G0W0@ωB97X-D3(BJ)//ωB97X-D3(BJ) gives gaseous NbCl5(OMe2) (name: pentachloro(dimethyl ether)niobium) (remark: not checked against measurements) a binding energy of occupied level 19 (counted from the highest, with levels of like energy grouped) of 24.5 eV, a binding energy of occupied level 20 (counted from the highest, with levels of like energy grouped) of 25.0 eV and a binding energy of occupied level 21 (counted from the highest, with levels of like energy grouped) of 33.4 eV. G0W0@ωB97X-D3(BJ)//ωB97X-D3(BJ) predicts that gaseous Ru(cod) (name: (1,5-cyclooctadiene)ruthenium) (remark: not checked against measurements) has a binding energy of occupied level 19 (counted from the highest, with levels of like energy grouped) of 20.9 eV, a binding energy of occupied level 20 (counted from the highest, with levels of like energy grouped) of 21.4 eV, a binding energy of occupied level 21 (counted from the highest, with levels of like energy grouped) of 23.7 eV and a binding energy of occupied level 22 (counted from the highest, with levels of like energy grouped) of 25.2 eV.